DFT results

Pd20Te7(11-20) with a LuPd(110) overlayer / r²SCAN+rVV10 / ideal work of separation (W_sep): 2.91 J/m² / shortest distance across the interface: 2.63 angstrom / junction contact potential: -1.34 eV
Ba2ZrS4(001) with a HgCdTe2(100) [zincblende (110)] overlayer / r²SCAN+rVV10 with HSE06 band edges / VBO (HgCdTe2 − Ba2ZrS4): 1.01 eV / CBO (HgCdTe2 − Ba2ZrS4): 0.08 eV
Pm-3m SrTiO3(100) on Fm-3m SrTe(100) / r²SCAN+rVV10 / ideal work of separation (W_sep): 0.69 J/m² / shortest distance across the interface: 2.55 angstrom / interface dipole: 0.14 eV
Sb_Si at the CoSi2/Si(001) interface with 0.5 ML Co, 1.69×10¹⁴ per cm² / r2SCAN (remark: the contact is strongly strained; an idealized interface; this method failed its lab check) / relative energy when substituting for Si in the bulk-like region of Si (main interface site = 0): 0.90 eV / relative energy (Si site in the 7th atomic layer of Si vs. main interface site): 0.77 eV / substitutional impurity energy in the third atomic plane of silicon, referenced to the principal interface site: 0.39 eV / E(Si site, 2nd atomic layer of Si) − E(main interface site): 0.24 eV / E(Si site, 1st atomic layer of Si) − E(main interface site): 0.14 eV / energy difference ΔE (Si site in the 2nd CoSi2 atomic plane minus main interfacial site): 0.00 eV
Cd(0001) deposited on TiSi2(001) (C49 structure) / r²SCAN+rVV10 / separation work: 1.16 J/m² / W_ad (capped at 2γ_metal): 0.92 J/m² / equilibrium contact angle: 0 ° / film–substrate separation: 2.45 angstrom
crystalline Re3Ir on an amorphous HfO2 substrate / r2SCAN (remark: a learned potential made the glass; this method failed its lab check) / eWF: 4.347 eV
Ba0.5Sr0.5Hf0.5Ti0.5O3/BaSnO3, strained to BaSnO3 (001) / a dielectric-dependent hybrid + spin-orbit coupling / VBO (Ba0.5Sr0.5Hf0.5Ti0.5O3 − BaSnO3): 0.527 eV / theoretical band gap of Ba0.5Sr0.5Hf0.5Ti0.5O3: 4.182 eV / theoretical band gap of BaSnO3: 3.031 eV
CdCl2(0001) with an AlAs(111)A overlayer / r²SCAN+rVV10 / ideal work of separation (W_sep): 0.28 J/m² / shortest distance across the interface: 3.03 angstrom / interface dipole: 0.25 eV
SrIn2O4(100) with a rhombohedral MoS2(0001) overlayer / r²SCAN+rVV10 with HSE06 band edges / VBO (MoS2 − SrIn2O4): 0.87 eV / CBO (MoS2 − SrIn2O4): -1.21 eV
1L-PtO2/1L-SnSb2Te4 / HSE06 with r²SCAN's spin-orbit shift / theoretical band gap of SnSb2Te4: 0.585 eV / theoretical band gap of PtO2: 3.429 eV
Mo3Ru on an amorphous HfSiO4 substrate / r2SCAN (remark: a learned potential made the glass; this method failed a lab check: effective work function on HfO₂) / eWF: 4.195 eV
LaB6(111) contact to hexagonal Si3N4(10-10) / r²SCAN+rVV10 with HSE06 band edges (remark: this method failed a lab check: a barrier's change between two metals on one substrate) / n-type Schottky barrier: 3.56 eV / p-type Schottky barrier: 2.24 eV
Cu2O(111) with an In(101) overlayer / r²SCAN+rVV10 (remark: this method failed a lab check: work of separation) / ideal work of separation (W_sep): 1.28 J/m²
film of VNi2Ga on Ge(001) / r²SCAN with HSE06 band edges (remark: this method failed its lab check) / n-type Schottky barrier: 0.53 eV / p-type Schottky barrier: 0.13 eV
film of Ni5Ga3 on Ge(001) / r2SCAN / interface energy E_int: 0.96 J/m²
TiN(001) deposited on ZnWO4(010) (wolframite structure) / r²SCAN+rVV10 / film–substrate separation: 2.19 angstrom
HoAs(100) with a NbC(100) overlayer / r²SCAN+rVV10 / ideal work of separation (W_sep): 1.11 J/m² / shortest distance across the interface: 2.56 angstrom / junction contact potential: -0.32 eV
film of YSb on GaN(000-1) / r²SCAN with HSE06 band edges (remark: this method failed its lab check) / n-type Schottky barrier: 0.38 eV / p-type Schottky barrier: 2.77 eV
KNbO3/Ba0.5Pb0.5SnO3, strained to PrScO3 (001) / a dielectric-dependent hybrid + spin-orbit coupling / VBO (KNbO3 − Ba0.5Pb0.5SnO3): 0.088 eV / theoretical band gap of KNbO3: 2.821 eV / theoretical band gap of Ba0.5Pb0.5SnO3: 3.124 eV
Pnma Ca2Si(001) on R-3m CdCN2(01-12) / r²SCAN+rVV10 / ideal work of separation (W_sep): 1.24 J/m² / shortest distance across the interface: 2.33 angstrom / interface dipole: -0.91 eV
KTbS2(10-14) with an Au2O3(110) overlayer / r²SCAN+rVV10 with HSE06 band edges (remark: 4f levels left out) / VBO (Au2O3 − KTbS2): -0.31 eV / CBO (Au2O3 − KTbS2): -0.95 eV
film of TiRh3 on 4H-SiC(0001) / r²SCAN with HSE06 band edges (remark: this method failed its lab check) / n-type Schottky barrier: 1.44 eV / p-type Schottky barrier: 1.70 eV
amorphous Mg0.5Ta0.5O1.07N0.46 gate dielectric on GaN / dielectric-dependent PBE0 (remark: a learned potential made the glass) / theoretical band-gap energy of the gate insulator: 4.436 eV
La in place of Ti at the interface of TiSi(101) on Si(001), 1.69×10¹⁴ per cm² / HSE06 (remark: another sort of site lies lower; an idealized interface; the same calculation in r2SCAN failed its lab check) / electron Schottky barrier height: 0.47 eV / valence-band Schottky barrier: 0.69 eV